Simulation summary

At the DFT (r2SCAN) level, an O atom (bonded to 1 In and 2 Ga; to 1 In, 2 Ga and 1 Zn without the defect; 2.51 Å from the defect) at an O vacancy (charge +2; the missing O was bonded to 2 In and 1 Ga; nearest metals In at 2.3 Å, Ga at 2.9 Å, In at 3.0 Å, Ga at 3.7 Å and Ga at 3.8 Å) in non-crystalline InGaZnO4 (remark: such values missed their lab check; a learned potential made the glass) shows a ¹⁷O quadrupole coupling C_Q (eQV_zz/h) of 5.42 MHz and a η (EFG) of 0.50.